DFT results

HSE06 predicts that a defect pair of a substitutional N impurity at the O site and a substitutional Zr impurity at the La site (N_{O}–Zr_{La}) in hexagonal lanthanum(III) oxide (space group P3̄m1) (in its lowest form at each charge) (remark: an unsure charge correction; its two charges lie on unlike sites or axes; not checked against measurements) has a pressure coefficient of the transition level's height above the valence band (+3/0) of -15 meV/GPa and a pressure coefficient of the transition level's depth below the conduction band (+3/0) of 20 meV/GPa.